Task: estimate the PBEsol result for monoclinic gallium sesquioxide.
Answer: minimum distance from O to its nearest neighbors 1.840 Å and longest O bond length in the first coordination shell 2.077 Å

Q: What does PBE give for rhombohedral Sc$_5$Al$_2$N$_7$ [No. 166]?
A: The atomic volume is 10.6 Å3/atom.

Task: estimate the PBEsol result for rhombohedral PdNi [No. 166].
Answer: magnetic moment per atom 0.54 μ_B/atom

Task: estimate the GFN1-xTB (tight binding) result for tetragonal Si$_5$C [No. 119] (uniaxial strain ε = +1% along [001]).
Answer: density of states within about 0.2 eV of the Fermi energy 0.070 states/eV per atom, strain energy per atom 0.639 meV atom⁻¹ and uniaxial tensile stress (negative in compression) 1.130 GPa

Task: estimate the MACE-MPA-0 (machine-learned potential) result for trigonal GaAlAs$_2$ [No. 156] (ordered P3m1 structure with 50% unlike-atom pairs).
Answer: E − E(P3m1 order, 33% unlike pairs) 0.167 meV atom⁻¹

Task: estimate the PET-OMat-S+D3(BJ) (machine-learned potential) result for trigonal molybdenum sulfoselenide [No. 164] ((0001) plane strained biaxially by -1.6%).
Answer: atomic volume 18.1 Å3/atom

Task: estimate the revTPSS result for trigonal AlMoN$_2$ [No. 164].
Answer: atomic volume 9.2 Å3/atom

Q: What does LDA give for rhombohedral Hf$_3$Zr$_2$C$_2$N$_3$ [No. 160]?
A: The calculated band gap E$_g$ is 0.00 eV.